Calculated properties

Compound; Space group; Case; Functional; Formation energy [eV per atom]; measured
Li2MnO2; I-42d; -; HSE06; -1.78; -
NiGeRuO5; P-1; -; r²SCAN+U; -1.41; -
TaReOsAl; F-43m; -; r2SCAN; -0.45; -
Hf2V; P-3m1; -; r²SCAN+D4; 0.10; -
rutile magnesium difluoride; P4_2/mnm; -; r²SCAN+U; -3.85; formation enthalpy = -263.5 kcal/mol, or -3.809 eV/atom (single crystal, 298 K)
HfSnSe3; R-3; -; rev-vdW-DF2; -0.89; -
BeCN2; Pbcm; -; r2SCAN; -0.59; -
chalcopyrite silver gallium ditelluride; -; -; r2SCAN; -0.34; formation enthalpy = -140.2 kJ/mol
NiSbO(PO4); P-1; -; r²SCAN+U+rVV10; -1.93; -
Ga3TiO6; C2; -; r²SCAN+U; -2.38; -
Hf8Ta4C7N4; P3m1; -; r2SCAN; -1.27; -
MgMoF8; P-1; -; r²SCAN+rVV10; -3.03; -
CrVF8; C2/m; -; r²SCAN+U+rVV10; -2.87; -
Sc3TiMnP5; P4/nmm; -; r²SCAN+rVV10; -1.17; -
La3Mn2N6; I4/mmm; -; PBEsol; -1.04; -
Ti3BC; P2_1/m; spin polarisation off; r2SCAN; -0.77; -